DFT results

crystal & symmetry & system & experimental value & theory & result \\
\hline
antifluorite rubidium(I) oxide & - & - & - & r2SCAN & total magnetic moment per atom 0.0 Bohr magnetons per atom \\
orthorhombic TiSn7O16 & Immm, no. 71 & - & - & a photovoltaic cell's simulation (drift-diffusion, with HSE06's gap and AMSET on r2SCAN's bands) & laser power converter efficiency at a wavelength of 405 nm 0.00 % \\
spinel zinc gallium oxide & - & - & - & a learned potential, at 300 K with vibrations, on a structure that the potential relaxed and DFT didn't & mean atomic volume at T = 300 K from a machine-learned force field with lattice vibrations 10.32 Å³/atom \\
YCrO3 & Pnma & - & - & r2SCAN+U & calculated electronic band gap 3.0 eV \\
tetragonal Fe4Al3 & I4/mmm, no. 139 & - & - & r2SCAN & ΔEf -0.2 eV/atom \\
tetragonal Ti2CoNi(212) & P4/mmm, no. 123 & - & - & r2SCAN & specific surface energy 2.3 J m⁻² \\
monoclinic BaIn2P2 & P21/m, no. 11 & - & - & r2SCAN+rVV10 & total magnetic moment per atom 0.0 Bohr magnetons per atom \\
monoclinic ordered Cs0.4Li0.6Br & C2/m, no. 12 & - & - & r2SCAN+rVV10 & shear modulus 9 GPa; Young's modulus of elasticity 24 GPa \\
rhombohedral Sb8Se3 & R-3m, no. 166 & - & - & r2SCAN+rVV10 & total magnetic moment per atom 0.0 Bohr magnetons per atom \\
trigonal Sn2Te3(10-11) & P-31m, no. 162 & - & - & r2SCAN+rVV10 & specific surface energy 0.3 J m⁻² \\
ZnSb2O6 & P42/mnm & - & density = 6.64 g/cm³ (ordonezite) & r2SCAN & calculated density 6.60 g/cc; energy relative to competing phases -117 meV per atom; cohesion energy 4.23 eV/atom \\
monoclinic Cu2NiSiO5 & C2/m, no. 12 & - & - & r2SCAN+U & noncollinear (NCL) energy gain ΔE vs. the lowest collinear (CL) state 0.5 meV per magnetic atom; frozen-geometry noncollinear (NCL) energy gain 0.4 meV per magnetic atom; energy gain of noncoplanar order over the lowest coplanar or collinear state 0.0 meV per magnetic atom; energy gain ΔE of the lowest spin order identified, collinear or noncollinear, vs. the candidate's own order 0.5 meV per magnetic atom; angle between moments on the nearest non-collinearly aligned neighbours 80 °; m_net per magnetic atom (spins free to rotate) 0.00 μ_B \\
Co2SiO4 & Pnma & - & ordered moment = 3.86 μB (olivine, single crystal, for Co, 2.5 K, Co1 site (0,0,0), total moment, single-crystal neutron diffraction) & r2SCAN+U & maximum on-site magnetic moment 2.62 μ_B; saturation magnetization 0.00 T; FM stabilisation energy against the most favourable competing order -11 meV per magnetic atom \\
ZnMnF5 & C2/c & - & - & r2SCAN+U & total magnetic moment per atom 0.0 Bohr magnetons per atom \\
orthorhombic NbVCo & Amm2, no. 38 & - & - & PBEsol & bulk modulus B 225 GPa \\
orthorhombic ScInTe3 & Cmc21, no. 36 & - & - & r2SCAN+rVV10 & calculated density 5.46 g/cc; energy relative to competing phases 18 meV per atom; cohesion energy 3.79 eV/atom \\
orthorhombic barium dibromide & Pnma, no. 62 & - & - & r2SCAN+rVV10 & shear modulus 12 GPa; Young's modulus of elasticity 33 GPa \\
monoclinic Rb6AlSb3 & P21/m, no. 11 & - & - & r2SCAN & bulk modulus B 14 GPa \\
tetragonal Fe3B2 & P4/mbm, no. 127 & - & - & r2SCAN & maximum on-site magnetic moment 2.68 μ_B; saturation magnetization 1.90 T; modulus of the electron spin polarization P(EF) 32 %; FM stabilisation energy against the most favourable competing order 126 meV per magnetic atom \\
cubic Zr3Cu3O & Fd-3m, no. 227 & - & - & PBEsol+DMFT at 600 K with a fixed double counting & magnetic-ion contribution to the states at the poorer edge of the DMFT gap (0 if there is no gap or a wide band sets it) 0.00 % \\
TaFeGe & Pnma & - & - & PBEsol & calculated density 12.46 g/cc; energy relative to competing phases -46 meV per atom; N(EF) 0.82 per eV per atom \\
trigonal LiMnAlF6 & P-31c, no. 163 & - & - & r2SCAN+rVV10 & maximum on-site magnetic moment 4.29 μ_B; saturation magnetization 0.00 T; FM stabilisation energy against the most favourable competing order -1 meV per magnetic atom \\
TiPt8 & I4/mmm & (301) surface & - & r2SCAN & vacuum work function 5.4 eV \\
orthorhombic LaNi5P3 & Cmcm, no. 63 & - & - & r2SCAN & calculated density 7.25 g/cc; energy relative to competing phases -66 meV per atom; cohesion energy 5.01 eV/atom; N(EF) 0.64 per eV per atom \\